Simulation summary

[DFT-PBEsol] TiNbO4 (Pmma), neutral vacant Nb site, pure-element reservoirs, 24-atom supercell: ΔEf = 4.60 eV
[DFT-PBEsol] In2GaPSb2 (I-4m2), neutral vacant Ga site, pure-element reservoirs, 30-atom supercell: ΔEf = 2.14 eV
[DFT-PBEsol] MgHgSe2 (P21/m), neutral Hg interstitial, pure-element reservoirs, 32-atom supercell: ΔEf = 1.70 eV
[DFT-r2SCAN] V2SiN2S2 (P-6m2), neutral Si interstitial, pure-element reservoirs, 28-atom supercell (remark: doubtful): ΔEf = 7.61 eV
[r2SCAN+rVV10] LiFeO3 (P1), neutral Li vacancy (site 2 of 2), 30-atom cell, from the pure elements (remark: not the ground state; doubtful: it includes the strain energy of another functional's geometry): ΔEf = 4.91 eV
[DFT-r2SCAN] VPt2Pd (P4/mmm), neutral interstitial N atom, pure-element reservoirs, 32-atom supercell: ΔEf = 1.71 eV
[GAM] sodium germanate (Cm), neutral vacant Na site, pure-element reservoirs, 36-atom supercell (remark: doubtful: it includes the strain energy of another functional's geometry): ΔEf = 4.10 eV
[PET-OMat-S (machine-learned potential)] RbKSn2Bi2 (P3m1), neutral vacant Sn site (site 1 of 2), pure-element reservoirs, 24-atom supercell: ΔEf = 1.22 eV
[DFT-PBEsol] Ta8Ir (I4/mmm), neutral Ir-on-Ta antisite (14-fold site), 27-atom cell, Ta-rich: ΔEf = 1.00 eV
[r2SCAN+D3(BJ)] LiH3NI (P21), neutral vacant H site (site 2 of 3), pure-element reservoirs, 48-atom supercell: ΔEf = 2.55 eV
[MACE-MPA-0 (machine-learned potential)] Sr4SSe3 (P2/c), neutral vacant Sr site (next to 2 S and 4 Se), pure-element reservoirs, 32-atom supercell: ΔEf = 4.50 eV
[SG4] La6P5S (C2/m), neutral vacant P site (site 2 of 3), pure-element reservoirs, 36-atom supercell (remark: doubtful: it includes the strain energy of another functional's geometry): ΔEf = 3.40 eV
[r2SCAN-L] CaRuIrSi2 (I-4m2), neutral Ir vacancy, 25-atom cell, from the pure elements (remark: doubtful: it includes the strain energy of another functional's geometry): ΔEf = 3.02 eV
[DFT-PBEsol] HfRh2Ga (I4/mmm), neutral vacant Ga site, pure-element reservoirs, 32-atom supercell: ΔEf = 2.89 eV
[PET-OMAD-S (machine-learned potential)] CaIr2Ge2 (I4/mmm), neutral vacant Ge site, pure-element reservoirs, 25-atom supercell: ΔEf = 2.87 eV
[r2SCAN+rVV10] YCuAl2 (C2/m), neutral Al vacancy, 36-atom cell, from the pure elements: ΔEf = 2.20 eV